Computed values

bare Cu(111) substrate, ordered monolayer of the sulfonic acid C6H6O3S (R-SO3H → RSO3* + ½ H2, R = phenyl); r2SCAN+rVV10 on rev-vdW-DF2 geometries (remark: not checked against measurements; a small difference, which magnifies errors); reaction energy per additional molecule as coverage goes from 3.64 to 4.55 nm⁻² (negative if favourable) -2.4 eV; reaction energy per additional molecule as coverage goes from 4.55 to 5.21 nm⁻² (negative if favourable) 2.2 eV